Computed values

Compound; Space group; System; Method; Remark; Result
AgCuAlGaSe4; Pm; -; PBEsol; -; ΔHf -0.5 eV/atom
Sr2H3B5O11; C2; F dopant on an O site (site 6 of 6), 1-in-22 replacement; PBEsol; -; total spin moment per cell 1 μB
SnSi5; Cmc2_1; neutral Li in an interstitial position, 36-atom cell, Sn-rich growth conditions; r2SCAN+SOC; doubtful: it includes the strain energy of another functional's geometry; defect formation energy -0.1 eV
Ti4Ni3; R-3; W dopant on a Ti site (site 1 of 3), 1-in-16 replacement; LDA; -; electronic density of states near the Fermi level (within about 0.4 eV) 1.263 states/eV per atom
Pd2In; Pnma; (010) face, film thickness 8.4 Å; MS-B86bl; -; theoretical electronic band gap 0.0 eV
Li2HCl; R-3m; (11-20) face, film thickness 8.3 Å; r2SCAN; -; electron affinity 1.3 eV
TiZnGa; -; slab cut parallel to the (11-20) plane, t ≈ 8 Å, outermost Ga atoms replaced with In; vdW-DF2; -; electronic density of states near the Fermi level (within about 0.2 eV) 0.704 states/eV per atom
Cr16CoNi; C2/m; -; PBEsol; -; ΔHf 0.1 eV/atom
LiCd2GaSe4; I-42m; -; HSE06; -; ΔHf -0.9 eV/atom
V2FePt6; P-62m; (10-10) surface, 6.4 Å film; r2SCAN; not the ground state; γ_surf 2.1 J/m^2
CaY5Se6; C2/m; (010) face, film thickness 6.0 Å; r2SCAN; -; vacuum work function 2.7 eV
Ni3Fe3Cu2; Cmmm; -; HSE06; -; "electronic density of states near the Fermi level (within about 0.4 eV) 0.329 states/eV per atom; DOS spin polarization near EF -35.91 %; G_VRH 56.84 GPa; E_Hill 142.7 GPa; maximum local spin moment 3.322 μB; Poisson's ratio (Voigt–Reuss–Hill average) 0.255"
BaCu2InS4; I-42m; Al dopant on an In site, 1-in-4 replacement; r2SCAN; -; ΔE_sub -1.3 eV
Ga2Te5; I4/m; Mg substituting for Te (4-fold site), 1 in 40; r2SCAN; -; ΔE_sub -1.5 eV
IrPd5; Amm2; -; MS-PBEl; -; electronic density of states near the Fermi level (within about 0.4 eV) 1.690 states/eV per atom
CsBr2; I4/mmm; (110) face, film thickness 6.9 Å; HISS+SOC; -; VBM depth below vacuum 6.6 eV
La2PbSnO6; R3; neutral Sn vacancy, 40 atoms per supercell; r2SCAN; -; "mean radial displacement of the defect's first coordination shell (positive outward) 0.344 Å; max. displacement of host atoms 0.685 Å"
Ta14AuS2; R-3; -; LDA; -; electronic density of states near the Fermi level (within about 0.4 eV) 0.704 states/eV per atom
Na5CuO2Te; P4/mmm; neutral Na vacancy (14-fold site), relative to the pure elements, supercell of 36 atoms; HSE06; doubtful: it includes the strain energy of another functional's geometry; defect formation energy 3.1 eV
Sc2Pd9Te; P4/mmm; Se dopant on a Te site, 1-in-4 replacement; r2SCAN; -; ΔE_sub 0.5 eV
Mg2C3; C2/m; Ge dopant on a C site (5-fold site), 1-in-24 replacement; mBJ; -; "theoretical largest energy gap near the Fermi level 1.687 eV; theoretical energy separation between the highest filled and lowest empty states 1.687 eV"
Sr2CuO2Cl2; I4/mmm; neutral Sr vacancy, 35 atoms per supercell; AM05; -; electronic density of states near the Fermi level (within about 0.4 eV) 0.331 states/eV per atom
SrCaGa4O8; Imm2; -; HSE06; -; "theoretical largest energy gap near the Fermi level 4.745 eV; theoretical energy separation between the highest filled and lowest empty states 4.745 eV"
Hf3Zr3VBi2; P31m; Ta dopant on a Zr site, 1-in-9 replacement; mBEEF; doubtful: it includes the strain energy of another functional's geometry; ΔE_sub 1.5 eV